Crystal & Space group & Functional & Result \\
\hline
CsKNa2I4 & P2/m & r2SCAN+rVV10 & average volume of cesium atoms by Bader partitioning 39.2 Å3; average volume of potassium atoms by Bader partitioning 24.0 Å3; average volume of sodium atoms by Bader partitioning 10.8 Å3; average volume of iodine atoms by Bader partitioning 59.9 Å3 \\
ordered Ba₀.₅Ca₁.₅Ga & Cmmm, #65 & r2SCAN & average volume of barium atoms by Bader partitioning 44.4 Å3; average volume of calcium atoms by Bader partitioning 20.8 Å3; average volume of gallium atoms by Bader partitioning 56.2 Å3 \\